DFT results

compound; symmetry; theory; volume [Å³ per atom]
Ba₂SrFe₂SnO₉; P-3m1; PBEsol; 12
ordered WSe₀.₂₅S₁.₇₅; Cm; PET-OMat-S+D3(BJ) (machine-learned potential); 18